Computed values

formula  symmetry  system  method  computed band gap [eV]
ordered GaSe<sub>0.25</sub>S<sub>0.75</sub>  No. 156  +0.5% (0001) biaxial strain  HSE06@PBE  2.07